Relaxed structures from a DFT study of interstitial Cu at the perfect screw dislocation in ZnSe (F-43m)

They can include metastable forms and reference structures, such as a clean host or a free molecule. Learned potentials proposed many of the starting structures, and made any amorphous part.

The defect in the dipole's cell (CuSe288Zn288, charge +1), relaxed in r2SCAN:
577
Lattice="21.2817 -19.6264 2.0022 20.5827 19.6264 -2.0039 0 0 16.0278" pbc="T T T"
Zn 30.058 10.241 -0.96
Se 13.795 9.333 -0.802
Se 27.723 9.475 -0.751
Zn 13.808 6.876 -0.689
Se 25.41 6.195 -0.557
Se 20.759 9.395 -0.559
Zn 16.11 10.152 -0.641
Zn 23.065 10.241 -0.591
Se 16.107 12.607 -0.635
Zn 25.376 13.527 -0.622
Se 18.459 6.093 -0.522
Zn 20.759 6.943 -0.493
Se 23.064 12.693 -0.537
Zn 18.414 13.445 -0.526
Se 18.393 15.897 -0.384
Zn 20.692 16.747 -0.351
Se 23.127 2.881 -0.292
Zn 18.477 3.641 -0.343
Se 20.608 19.195 -0.084
Zn 23.2 0.442 0.031
Se 20.936 -0.432 0.051
Se 27.775 -0.384 0.087
Zn 16.339 0.345 0.056
Se 14.08 -0.512 0.159
Zn 21.026 -2.879 0.326
Se 5.663 2.92 0.313
Se 25.697 -3.646 0.428
Zn 35.955 3.615 0.43
Zn 14.104 -2.93 0.541
Zn 28.015 -2.863 0.526
Se 33.636 2.751 0.611
Zn 7.933 3.795 0.588
Se 7.965 6.223 0.719
Se 30.4 -6.945 0.814
Zn 11.803 -6.165 0.911
Se 11.799 -3.73 0.939
Zn 31.246 6.949 0.895
Se 10.298 9.386 0.963
Se 31.23 9.396 1.007
Zn 32.737 -6.206 1.09
Se 32.73 -3.738 1.085
Cu 31.712 -0.508 1.082
Zn 10.313 6.928 1.064
Se 9.468 -6.935 1.163
Se 28.895 6.239 1.224
Zn 12.63 10.153 1.174
Se 12.677 2.723 1.317
Zn 28.838 3.823 1.317
Se 14.97 6.046 1.346
Zn 26.55 10.281 1.276
Zn 7.104 -2.853 1.433
Se 17.276 9.346 1.376
Se 24.24 9.445 1.405
Zn 19.583 10.19 1.441
Se 26.555 12.731 1.357
Zn 14.94 13.412 1.36
Se 4.774 -3.643 1.545
Zn 35.052 -2.94 1.482
Zn 14.978 3.579 1.526
Se 21.936 6.144 1.52
Zn 17.277 6.889 1.461
Zn 24.233 6.997 1.451
Se 19.582 12.644 1.474
Zn 21.888 13.488 1.48
Se 26.584 2.929 1.621
Se 21.865 15.941 1.631
Se 19.666 2.833 1.691
Zn 21.951 3.697 1.693
Se 6.89 -0.378 1.822
Se 35.004 -0.496 1.861
Zn 2.303 0.437 1.916
Zn 37.298 0.36 1.944
Zn 19.777 0.393 2.031
Zn 26.594 0.51 2.037
Se 17.508 -0.473 2.082
Se 24.36 -0.398 2.066
Zn 12.785 0.285 2.068
Zn 8.995 0.632 2.249
Se 20.027 -16.791 2.274
Zn 22.32 -15.932 2.263
Zn 4.49 3.743 2.329
Se 22.291 -13.485 2.444
Se 22.206 -3.686 2.352
Zn 17.562 -2.917 2.364
Zn 24.502 -2.848 2.397
Se 37.131 2.791 2.388
Zn 17.642 -12.723 2.509
Zn 24.592 -12.638 2.507
Zn 19.936 -9.432 2.535
Se 19.928 -6.981 2.512
Zn 22.231 -6.14 2.501
Se 15.272 -3.762 2.536
Se 15.327 -13.56 2.622
Se 17.628 -10.273 2.604
Se 24.588 -10.188 2.565
Se 26.894 -6.909 2.621
Zn 15.283 -6.202 2.637
Se 29.217 -3.659 2.604
Se 9.142 3.005 2.615
Zn 26.899 -9.364 2.693
Zn 32.482 3.637 2.73
Zn 12.977 -9.447 2.808
Zn 29.22 -6.134 2.782
Se 32.417 6.086 2.848
Se 12.967 -7.003 2.884
Zn 10.65 -2.851 2.971
Zn 30.058 10.238 3.048
Se 33.905 -7.02 3.119
Zn 31.559 -3.063 3.12
Se 11.479 6.082 3.114
Zn 8.302 -6.091 3.205
Se 10.778 -0.452 3.231
Zn 11.524 3.622 3.226
Se 13.794 9.331 3.205
Se 31.709 -0.604 3.335
Se 30.08 3.029 3.284
Zn 13.808 6.875 3.317
Zn 27.71 7.031 3.255
Se 27.724 9.47 3.257
Se 8.306 -3.631 3.378
Se 20.758 9.396 3.447
Zn 16.108 10.152 3.366
Zn 23.063 10.241 3.416
Se 16.105 12.606 3.371
Zn 25.375 13.527 3.385
Se 36.212 -3.763 3.481
Se 18.457 6.093 3.485
Se 25.411 6.191 3.451
Zn 20.758 6.943 3.514
Se 23.063 12.693 3.47
Zn 18.412 13.446 3.48
Zn 38.512 -2.917 3.633
Zn 3.587 -2.846 3.582
Se 16.187 2.779 3.582
Zn 25.404 3.753 3.619
Se 18.392 15.898 3.624
Zn 29.798 0.714 3.668
Se 23.13 2.879 3.716
Zn 18.476 3.641 3.664
Zn 20.691 16.748 3.656
Se 38.453 -0.471 3.918
Se 3.464 -0.395 3.887
Zn 40.733 0.396 3.947
Zn 5.721 0.498 3.875
Se 20.609 19.197 3.921
Zn 23.209 0.44 4.046
Zn 33.901 0.352 3.989
Se 20.942 -0.431 4.06
Se 27.762 -0.392 4.088
Zn 16.339 0.345 4.063
Se 23.489 -16.75 4.246
Se 14.079 -0.513 4.166
Zn 18.851 -15.978 4.309
Zn 21.027 -2.878 4.334
Se 5.663 2.92 4.32
Se 18.735 -3.729 4.378
Se 25.697 -3.646 4.435
Zn 35.946 3.609 4.449
Se 18.814 -13.529 4.492
Se 25.763 -13.441 4.512
Zn 21.119 -12.682 4.458
Se 21.109 -10.231 4.535
Se 23.409 -6.935 4.517
Zn 18.756 -6.178 4.514
Zn 14.104 -2.931 4.548
Zn 16.459 -9.463 4.623
Zn 23.415 -9.39 4.562
Se 16.452 -7.016 4.63
Zn 25.718 -6.108 4.602
Zn 28.021 -2.871 4.553
Se 33.633 2.746 4.644
Zn 7.933 3.794 4.595
Zn 14.164 -12.73 4.661
Zn 28.067 -12.61 4.705
Se 28.071 -10.165 4.717
Se 7.965 6.222 4.726
Se 14.141 -10.282 4.783
Se 30.4 -6.954 4.824
Zn 30.406 -9.412 4.935
Zn 11.803 -6.167 4.918
Se 11.798 -3.732 4.946
Zn 31.247 6.942 4.904
Se 10.298 9.383 4.971
Se 31.23 9.391 5.013
Zn 32.748 -6.24 5.117
Se 32.759 -3.804 5.135
Zn 10.312 6.927 5.072
Se 9.467 -6.937 5.17
Se 28.899 6.224 5.231
Zn 12.632 10.141 5.19
Se 12.677 2.723 5.324
Zn 28.851 3.805 5.348
Zn 26.55 10.281 5.282
Zn 7.103 -2.853 5.44
Se 14.97 6.045 5.353
Se 17.276 9.346 5.383
Se 24.24 9.444 5.411
Zn 19.582 10.19 5.448
Se 26.555 12.73 5.363
Zn 14.944 13.407 5.372
Zn 35.059 -2.945 5.488
Zn 14.978 3.578 5.533
Se 21.936 6.144 5.526
Zn 17.276 6.889 5.468
Zn 24.233 6.996 5.457
Se 19.581 12.645 5.481
Zn 21.887 13.489 5.486
Se 4.774 -3.642 5.552
Se 26.589 2.922 5.629
Se 21.865 15.942 5.638
Se 19.666 2.833 5.698
Zn 21.951 3.696 5.7
Se 6.89 -0.378 5.829
Se 35.059 -0.526 5.909
Zn 2.304 0.438 5.923
Zn 19.776 0.393 6.037
Zn 37.315 0.35 5.959
Se 17.507 -0.474 6.088
Se 24.377 -0.397 6.079
Zn 12.785 0.285 6.075
Zn 26.622 0.504 6.066
Se 20.027 -16.791 6.282
Zn 22.319 -15.931 6.271
Zn 8.995 0.632 6.256
Zn 4.491 3.744 6.336
Se 22.207 -3.686 6.358
Zn 17.562 -2.917 6.372
Zn 24.504 -2.847 6.405
Se 37.134 2.786 6.4
Se 22.291 -13.484 6.452
Zn 17.64 -12.725 6.517
Zn 24.592 -12.636 6.514
Zn 19.935 -9.432 6.542
Se 19.928 -6.981 6.519
Zn 22.231 -6.14 6.508
Se 15.272 -3.762 6.543
Se 15.327 -13.563 6.633
Se 17.627 -10.274 6.611
Se 24.59 -10.185 6.572
Se 26.904 -6.901 6.626
Zn 15.283 -6.203 6.644
Se 29.242 -3.637 6.609
Se 9.142 3.005 6.623
Zn 26.901 -9.356 6.699
Zn 12.976 -9.449 6.815
Zn 29.231 -6.106 6.785
Zn 32.454 3.632 6.764
Se 12.967 -7.005 6.891
Se 31.744 -0.494 6.912
Se 32.415 6.086 6.859
Zn 10.649 -2.851 6.978
Se 33.914 -7.038 7.144
Zn 31.582 -2.89 7.087
Se 11.479 6.081 7.121
Zn 30.058 10.238 7.053
Zn 8.301 -6.091 7.212
Se 10.778 -0.453 7.237
Zn 11.524 3.622 7.233
Se 13.798 9.325 7.219
Se 30.071 2.998 7.313
Zn 13.809 6.87 7.328
Zn 27.712 7.03 7.257
Se 27.724 9.469 7.261
Se 8.305 -3.631 7.385
Zn 16.111 10.15 7.375
Zn 23.063 10.241 7.423
Se 16.11 12.603 7.384
Zn 25.374 13.528 7.391
Se 36.217 -3.773 7.496
Se 18.457 6.094 7.492
Se 25.412 6.19 7.456
Zn 20.758 6.944 7.52
Se 20.758 9.396 7.454
Se 23.063 12.694 7.476
Zn 18.415 13.444 7.49
Zn 38.51 -2.92 7.645
Zn 3.586 -2.845 7.589
Se 16.187 2.779 7.589
Zn 25.406 3.751 7.624
Se 18.396 15.895 7.634
Zn 29.904 0.635 7.71
Se 23.13 2.879 7.721
Zn 18.476 3.641 7.67
Zn 20.693 16.748 7.664
Se 38.469 -0.474 7.934
Se 3.465 -0.394 7.894
Zn 5.722 0.5 7.882
Se 20.615 19.196 7.932
Zn 33.744 0.3 7.998
Zn 23.209 0.44 8.049
Zn 40.743 0.396 7.958
Se 20.942 -0.432 8.066
Se 27.801 -0.379 8.115
Zn 16.338 0.345 8.069
Se 14.079 -0.513 8.173
Se 23.49 -16.748 8.253
Zn 18.848 -15.978 8.318
Zn 21.026 -2.878 8.341
Se 5.664 2.921 8.326
Se 18.735 -3.729 8.385
Se 25.701 -3.645 8.44
Se 18.815 -13.529 8.499
Se 25.765 -13.439 8.519
Zn 21.119 -12.681 8.466
Se 21.109 -10.23 8.542
Se 23.412 -6.934 8.523
Zn 18.755 -6.178 8.521
Zn 28.022 -2.855 8.541
Zn 35.933 3.599 8.453
Zn 16.458 -9.464 8.63
Zn 23.416 -9.388 8.568
Se 16.452 -7.017 8.637
Zn 25.72 -6.105 8.605
Zn 14.103 -2.931 8.555
Zn 7.934 3.797 8.602
Zn 14.162 -12.732 8.671
Zn 28.068 -12.606 8.711
Se 28.074 -10.16 8.723
Se 33.624 2.737 8.663
Se 7.966 6.225 8.732
Se 14.141 -10.283 8.791
Se 30.402 -6.944 8.827
Zn 30.408 -9.403 8.939
Zn 11.803 -6.167 8.925
Zn 31.245 6.947 8.908
Se 11.798 -3.732 8.953
Se 10.299 9.388 8.976
Se 31.229 9.396 9.02
Zn 32.74 -6.197 9.108
Se 32.744 -3.757 9.107
Zn 10.313 6.931 9.078
Se 9.467 -6.937 9.175
Se 28.896 6.232 9.237
Zn 12.631 10.154 9.192
Se 12.677 2.723 9.331
Zn 28.849 3.811 9.338
Zn 26.551 10.281 9.286
Zn 7.103 -2.853 9.447
Se 14.971 6.045 9.363
Se 17.278 9.345 9.393
Se 24.24 9.444 9.417
Se 26.555 12.73 9.369
Zn 14.942 13.413 9.377
Zn 35.044 -2.943 9.489
Zn 14.979 3.578 9.541
Se 21.936 6.144 9.532
Zn 17.278 6.888 9.476
Zn 24.234 6.996 9.461
Zn 19.584 10.189 9.456
Se 19.583 12.644 9.49
Zn 21.888 13.488 9.494
Se 4.774 -3.642 9.559
Se 26.586 2.927 9.637
Se 21.865 15.941 9.647
Se 19.666 2.834 9.704
Zn 21.951 3.696 9.704
Se 6.89 -0.377 9.836
Se 35.04 -0.514 9.882
Zn 2.308 0.439 9.931
Zn 19.776 0.393 10.042
Zn 37.303 0.357 9.951
Se 17.507 -0.473 10.095
Se 24.374 -0.396 10.084
Zn 12.784 0.285 10.082
Zn 26.617 0.507 10.061
Se 20.031 -16.79 10.288
Zn 22.321 -15.93 10.277
Zn 8.995 0.633 10.264
Zn 4.493 3.745 10.343
Se 22.207 -3.686 10.365
Zn 17.562 -2.917 10.378
Zn 24.504 -2.846 10.406
Se 37.135 2.789 10.403
Se 22.293 -13.482 10.458
Zn 17.637 -12.727 10.523
Zn 24.593 -12.634 10.521
Zn 19.935 -9.433 10.549
Se 19.929 -6.981 10.525
Zn 22.232 -6.139 10.513
Se 15.272 -3.762 10.55
Se 15.325 -13.569 10.64
Se 17.627 -10.275 10.618
Se 24.591 -10.184 10.578
Se 26.903 -6.9 10.632
Se 29.235 -3.636 10.609
Se 9.143 3.007 10.629
Zn 26.902 -9.355 10.705
Zn 15.283 -6.202 10.65
Zn 32.461 3.643 10.745
Zn 12.976 -9.447 10.822
Zn 29.23 -6.105 10.788
Se 12.967 -7.003 10.898
Se 31.722 -0.479 10.927
Se 32.413 6.095 10.866
Zn 10.649 -2.85 10.985
Se 33.91 -7.021 11.135
Zn 31.57 -2.881 11.061
Se 11.48 6.084 11.127
Zn 30.057 10.241 11.059
Zn 8.301 -6.091 11.217
Se 10.777 -0.452 11.244
Zn 11.525 3.624 11.24
Se 13.795 9.334 11.222
Se 30.069 3.023 11.314
Zn 13.808 6.877 11.333
Zn 27.711 7.035 11.261
Se 27.723 9.474 11.268
Se 8.305 -3.63 11.391
Zn 16.11 10.153 11.382
Zn 23.065 10.24 11.429
Se 16.107 12.608 11.389
Zn 25.376 13.527 11.397
Se 36.214 -3.763 11.499
Se 18.459 6.093 11.499
Se 25.411 6.193 11.463
Zn 20.759 6.943 11.527
Se 20.759 9.395 11.461
Se 23.065 12.693 11.483
Zn 18.414 13.445 11.496
Zn 38.511 -2.919 11.649
Zn 3.586 -2.845 11.597
Se 16.188 2.779 11.596
Zn 25.402 3.754 11.626
Se 18.392 15.898 11.64
Zn 29.867 0.668 11.665
Se 23.128 2.881 11.728
Zn 18.477 3.641 11.677
Zn 20.691 16.748 11.671
Se 38.461 -0.471 11.931
Se 3.465 -0.394 11.903
Zn 33.773 0.325 11.929
Zn 5.722 0.5 11.89
Se 20.607 19.196 11.94
Zn 40.739 0.396 11.962
Se 20.939 -0.432 12.072
Se 27.791 -0.375 12.118
Zn 16.338 0.345 12.076
Zn 23.205 0.441 12.051
Se 14.079 -0.512 12.18
Se 23.492 -16.748 12.259
Zn 18.85 -15.977 12.322
Zn 21.027 -2.878 12.347
Se 5.664 2.921 12.334
Se 18.736 -3.729 12.392
Se 25.697 -3.644 12.447
Se 18.815 -13.528 12.505
Se 25.766 -13.438 12.525
Zn 21.119 -12.68 12.472
Se 21.109 -10.23 12.548
Se 23.411 -6.934 12.53
Zn 18.756 -6.177 12.527
Zn 28.014 -2.851 12.533
Zn 35.936 3.605 12.453
Zn 16.459 -9.463 12.636
Zn 23.416 -9.388 12.574
Se 16.452 -7.016 12.643
Zn 25.72 -6.106 12.609
Zn 14.104 -2.93 12.561
Zn 7.934 3.797 12.609
Zn 14.161 -12.73 12.673
Zn 28.069 -12.605 12.718
Se 28.074 -10.16 12.729
Se 33.625 2.743 12.653
Se 7.966 6.225 12.74
Se 14.142 -10.281 12.797
Se 30.401 -6.943 12.833
Zn 30.409 -9.403 12.945
Zn 11.803 -6.165 12.931
Zn 31.244 6.953 12.912
Se 11.798 -3.73 12.96
Se 10.299 9.389 12.983
Se 31.229 9.401 13.027
Zn 32.74 -6.203 13.106
Se 32.748 -3.755 13.09
Zn 10.314 6.931 13.084
Se 9.467 -6.934 13.182
Se 28.894 6.241 13.245
Zn 12.63 10.158 13.198
Se 12.677 2.724 13.338
Zn 28.841 3.823 13.332
Zn 26.551 10.282 13.294
Se 14.971 6.046 13.368
Se 17.278 9.346 13.398
Se 24.241 9.445 13.425
Se 26.556 12.731 13.377
Zn 14.941 13.414 13.383
Zn 7.104 -2.853 13.453
Zn 35.048 -2.949 13.497
Zn 14.979 3.579 13.547
Se 21.937 6.144 13.54
Zn 17.278 6.889 13.483
Zn 24.233 6.998 13.469
Zn 19.585 10.189 13.462
Se 19.583 12.644 13.496
Zn 21.889 13.487 13.5
Se 4.775 -3.642 13.566
Se 26.584 2.933 13.643
Se 19.666 2.834 13.711
Zn 21.95 3.697 13.711
Se 21.866 15.941 13.652
Se 6.891 -0.377 13.843
Se 35.043 -0.499 13.854
Zn 2.303 0.437 13.939
Zn 19.774 0.393 14.048
Zn 37.321 0.366 13.954
Se 17.506 -0.474 14.102
Se 24.365 -0.396 14.089
Zn 12.786 0.285 14.089
Zn 26.602 0.513 14.056
Se 20.031 -16.79 14.293
Zn 22.323 -15.93 14.283
Zn 8.996 0.633 14.27
Zn 4.491 3.744 14.35
Se 22.207 -3.686 14.372
Zn 17.562 -2.917 14.385
Zn 24.503 -2.846 14.414
Se 37.139 2.795 14.405
Se 22.293 -13.483 14.465
Zn 17.639 -12.725 14.529
Zn 24.593 -12.636 14.528
Se 19.929 -6.98 14.532
Zn 22.231 -6.14 14.52
Se 15.325 -13.565 14.644
Se 17.627 -10.274 14.625
Se 24.59 -10.185 14.585
Zn 19.935 -9.432 14.555
Se 26.898 -6.903 14.64
Se 15.272 -3.761 14.556
Se 29.217 -3.648 14.615
Se 9.143 3.006 14.636
Zn 26.901 -9.359 14.712
Zn 15.283 -6.202 14.657
Zn 32.472 3.655 14.731
Zn 12.977 -9.445 14.827
Zn 29.225 -6.122 14.796
Se 12.968 -7.002 14.905
Se 31.703 -0.494 14.85
Se 32.414 6.1 14.87
Zn 31.552 -2.968 15.043
Zn 10.65 -2.85 14.992
Se 33.906 -7.013 15.142
Se 11.479 6.084 15.134
Zn 8.302 -6.091 15.225
Zn 11.525 3.623 15.247
Se 10.778 -0.452 15.252
Se 30.073 3.04 15.31
Zn 27.709 7.037 15.271
Se 8.306 -3.63 15.398
Se 36.206 -3.758 15.508
Zn 3.587 -2.846 15.603
Se 16.188 2.779 15.603
Zn 25.4 3.757 15.635
Zn 38.51 -2.917 15.656
Zn 29.823 0.708 15.674
Se 38.446 -0.47 15.944
Se 3.465 -0.395 15.909
Zn 33.906 0.377 15.881
Zn 5.722 0.499 15.896
Zn 40.73 0.395 15.972
Se 23.49 -16.749 16.267
Zn 18.856 -15.974 16.326
Se 18.735 -3.729 16.399
Se 18.816 -13.527 16.512
Se 25.765 -13.44 16.533
Zn 21.121 -12.68 16.478
Se 23.41 -6.934 16.537
Zn 18.756 -6.177 16.534
Se 21.109 -10.229 16.555
Zn 16.46 -9.462 16.643
Zn 23.416 -9.389 16.581
Zn 25.718 -6.109 16.619
Zn 14.164 -12.726 16.678
Zn 28.069 -12.607 16.725
Se 28.074 -10.161 16.737
Se 16.452 -7.015 16.65
Se 14.142 -10.279 16.803
Zn 30.409 -9.408 16.954
